Calculated properties

When Zr$_2$PtAu (space group P4/mmm) is calculated with PBEsol, the elastic constant C44 is 81.97 GPa, the Drude plasma energy (mean over directions) is 6.919 eV, the Drude plasma energy (in the basal plane) is 7.131 eV, the Drude plasma energy (along c) is 6.475 eV, the resistivity times mean free path, ρλ (mean over directions) is 6.141 10⁻¹⁶ Ω m² and the resistivity times mean free path, ρλ (in the basal plane) is 5.676 10⁻¹⁶ Ω m².